compound	space group	case	method	remark	result
NiSi2	Fm-3m	(V_Si–As_Si) defect complex, at the lowest point of the migration energy curve	r²SCAN	not checked against measurements	P_min, lowest principal value of the elastic dipole tensor Pij (P > 0 for expansion) -7.6 eV; intermediate eigenvalue of the elastic dipole tensor (positive for lattice expansion) -5.9 eV; elastic dipole tensor, max. principal value (> 0 for expansion) -2.5 eV
the gas-phase reaction GeMe3(hmds) → GeMe3 + hmds	-	hmds: bis(trimethylsilyl)amido	a collision-limit estimate on PBE0-D3(BJ)	not checked against measurements	log10(k∞,max/s⁻¹) at 200 °C -18.9; log10(k∞,max/s⁻¹) at 300 °C -11.9; log10(k∞,max/s⁻¹) at 400 °C -7.0
reaction Rh(EtCp)(cod)* → Rh(cyclo[CH2CH2CHCHCH2CHCHCH])(EtCp)* + H* on Rh(211)	-	cod: 1,5-cyclooctadiene	r²SCAN+rVV10//rev-vdW-DF2	the same calculation in rev-vdW-DF2 missed its lab check; the barrier may be far too high, as the path may not begin at the reactant's lowest pose; the slab's lower magnetic state isn't used	forward activation barrier from the adsorbed reactant 0.67 eV; ETS − E(gas-phase reactant) -3.22 eV
melt-quenched amorphous InGaZnO4 (quench rate 270 K/ps)	-	In atom (neighbours O at 2.02, 2.03, 2.04 and 2.06 Å; nearest metal In at 3.14 Å; 2.27 Å from the defect) at an O vacancy (charge +2; the missing O was bonded to 2 In, 1 Ga and 1 Zn; nearest metals In at 2.3 Å, Zn at 2.5 Å, In at 3.0 Å, Ga at 3.3 Å and Ga at 3.4 Å)	LAK on r²SCAN geometries	such values missed their lab check, which had only other elements; a learned potential made the glass; includes a lasting rearrangement of the glass; the sign means little, as η is near 1	¹¹⁵In nuclear quadrupole coupling constant (C_Q) 302 MHz; η (EFG) 0.92
H at a subsurface interstitial site of the Al/Sc-terminated Al3Sc(111) surface	-	least strongly bound atom of the H adlayer (10.3 nm⁻², 9 per cell), lowest-energy site at a depth of up to 2.15 Å, other adatoms remaining on the surface	rev-vdW-DF2	-	maximum host-atom displacement induced by all H atoms in the cell 0.22 Å; substrate deformation energy per supercell caused by all its H atoms 0.39 eV
Fe	Im-3m	[111] tensile deformation with full transverse and shear relaxation	PBEsol	past the first instability in PBEsol	lateral strain in the [1-10] direction at 25% elongation -4.9 %; lateral strain in the [1-10] direction at 27.5% elongation -5.3 %; lateral strain in the [1-10] direction at 30% elongation -5.7 %; lateral strain in the [1-10] direction at 32.5% elongation -6.2 %; lateral strain in the [1-10] direction at 35% elongation -6.6 %
Ta(CH3)3Cl2 adsorbed on Si-terminated TaSi2(10-12)	-	-	rev-vdW-DF2	-	nearest surface Si distance from adsorbate Ta 2.49 Å; shortest Ta-Ta bond length at the adsorbate/surface interface 3.27 Å; nearest surface Si distance from adsorbate C 1.96 Å; nearest surface Ta distance from adsorbate C 2.68 Å; nearest surface Ta distance from adsorbate H 2.10 Å; nearest surface Ta distance from adsorbate Cl 2.55 Å
O vacancy with 2 added H near the a-SiO2/a-InGaZnO4 interface (model 2)	-	a-SiO2 side of interface 2, d = 0.5 Å	HSE06	one site in one model; includes a wider rearrangement of the stack; the passivant doesn't stay bonded at the defect; not checked against measurements	passivation reaction energy referenced to H2 molecules, with the Fermi level at mid-gap of amorphous InGaZnO4 (negative = exothermic) -2.81 eV
gas-phase elimination of an atomic iodine anion from TeI3⁻ to leave TeI2	-	-	ωB97M-V//ωB97X-D3(BJ)	not checked against measurements	fragmentation energy at 0 K 1.31 eV
gas-phase reaction Rh(C5Me5)(chd) + H2 → RhH(chd) + C5Me5H	-	chd: 1,3-cyclohexadiene	transition-state theory on ωB97M-V//PBE0-D3(BJ)	not checked against measurements; the saddle lies below the separated products; unsure, as CCSD(T) disagrees; oxidative addition wasn't searched	log10(k′/s⁻¹), with k′ the pseudo-first-order rate constant at 100 Pa co-reactant and 200 °C -17.1; log10(k′/s⁻¹), with k′ the pseudo-first-order rate constant at 100 Pa co-reactant and 300 °C -13.5; log10(k′/s⁻¹), with k′ the pseudo-first-order rate constant at 100 Pa co-reactant and 400 °C -10.9
NO-covered Ni/Si-terminated NiSi(010) (b < a < c setting)	-	simulation cell of 1.16 nm² in the surface plane	RPBE//rev-vdW-DF2	not checked against measurements	average adsorption energy per adsorbate at a coverage of 0.9 nm⁻² (negative if bound) -1.84 eV; average adsorption energy per adsorbate at a coverage of 3.5 nm⁻² (negative if bound) -1.89 eV; average adsorption energy per adsorbate at a coverage of 4.3 nm⁻² (negative if bound) -1.70 eV; average adsorption energy per adsorbate at a coverage of 5.2 nm⁻² (negative if bound) -1.61 eV; average adsorption energy per adsorbate at a coverage of 6.9 nm⁻² (negative if bound) -1.46 eV
amorphous indium gallium zinc oxide with an atomic ratio of In:Ga:Zn = 10:1:1	-	O atom (bonded to 2 In, 1 Ga and 1 Zn; 2.52 Å from the defect) at interstitial H (charge -1; as a hydroxyl; nearest metals Zn at 2.3 Å, Ga at 2.4 Å, In at 2.6 Å, In at 2.6 Å and In at 2.9 Å)	r²SCAN	not checked against measurements; a learned potential made the glass; it may ionize in a larger cell; metals trap two of the electrons, and in HSE06 such forms are almost never as stable as charge +1; includes a lasting rearrangement of the glass; without the cell's charged background, about 0.2 eV higher per unit of positive charge; with the core hole its sign may differ	ΔEB(O 1s, initial state) with respect to the pristine-film O average -0.26 eV; initial-state O 1s core-level shift (CLS) from the same atom's binding energy in the pristine structure 0.04 eV